According to HISS, Se substituting for S (site 2 of 2) in a sheet of W3MoS4Te4 (1 in 12) has an ionization potential of 5.56 eV.
At the TM level, boron substituting for nitrogen (next to 3 Hf and 3 Sc) in Hf3Sc5N8 in R-3m (1 in 16) shows a density of states within about 0.4 eV of the Fermi level of 0.169 states/eV per atom.
According to r2SCAN+D3(BJ)-ATM+SOC, a neutral aluminum antisite on the palladium site (4-fold site) in Al4CuPd3La2 in P-4m2 (30-atom cell) has a density of states within about 0.4 eV of the Fermi level of 0.629 states/eV per atom.
At the DFT (r2SCAN) level, the (11-20) surface plane of Cu3NiCo2 in P3m1 (4.9 Å film) shows a work function of 4.40 eV.
According to vdW-DF-cx, CoIrZr2 in R-3m has a density of states within about 0.4 eV of the Fermi level of 0.802 states/eV per atom and a largest spin moment on one atom of 1.097 μB.
At the hybrid DFT (HSE06) level, Y6As5Bi in C2/m (remark: doubtful: it includes the strain energy of another functional's geometry) shows an energy of formation of -1.68 eV per atom.
At the DFT (PBEsol) level, ordered Zn0.5Hg0.5S0.5Se0.5 in Cc shows a bulk modulus of 63 GPa.
At the r2SCAN+SOC level, Mo14WTa in P4/mmm shows a density of states within about 0.4 eV of the Fermi level of 0.530 states/eV per atom.
At the rVV10 level, a neutral S vacancy in Hf2STe3 in C2/m (36-atom cell) shows a density of states within about 0.4 eV of the Fermi level of 0.334 states/eV per atom.
According to DFT (r2SCAN), RhCuSiS4 in Imma has a lattice constant a of 6.840 Å, a lattice constant b of 6.994 Å and a lattice constant c of 9.651 Å.
According to DFT (r2SCAN), the (010) surface plane of AlAgSr2 in P2_1/m (9.3 Å film) has a mean distance to the nearest neighbour of 2.953 Å, a distance between the film's outermost nuclei of 7.130 Å and a shortest distance between two atoms of 2.543 Å.
At the BLYP level, the (10-10) surface plane of Sn3IrLa3Ge2 in P-62m (13.2 Å film) (remark: doubtful: the cells may differ in a second way, such as a distortion that only some of them made, so their differences needn't come from the stated change) shows a work function of 2.01 eV.
According to DFT (PBEsol), Co4CuAgSn8 in C2/m has a volume of 18.6 Å³ per atom.
According to MACE-MPA-0 (machine-learned potential), the (10-10) surface plane of CoTi6S2 in P-62m (11.6 Å film) has a surface energy of 1.26 J/m².
According to DFT (r2SCAN), the (110) surface of Ta3Mo2Fe in P4/mmm (8.9 Å film) has a net moment of 0.22 μB per atom.
At the MS1 level, the (311) surface plane of bcc elemental chromium (6.4 Å film) (remark: doubtful: it includes the strain energy of another functional's geometry) shows a surface energy of 3.93 J/m². Experiment gives Cr (bcc, Im-3m) a mean surface energy of 2.2 J/m².